GGA-PBEsol gives Ag diffusion in fcc Rh (bulk) (remark: the same calculation in r2SCAN missed its lab check) an energy of substitutional Ag above the most favourable Ag configuration there of 0.00 eV and an excess energy of the Ag_Rh–V_Rh defect complex over the most favorable Ag state there of 1.84 eV.